EuNiGe2 (Cmcm); r²SCAN; density of states at the Fermi level 0.63 per eV per atom